Simulation summary

[PET-MAD-S 1.6+D3(BJ) (machine-learned potential)] KVN2 in Fd-3m: volume = 17.1 Å³ per atom
[LDA] CoAl in P2_13: volume = 11.3 Å³ per atom
[PBEsol] Ir2PtAl3 in P4/mmm: volume = 13.8 Å³ per atom
[PBEsol] Cd3Zn2S5 in I-4m2: volume = 22.4 Å³ per atom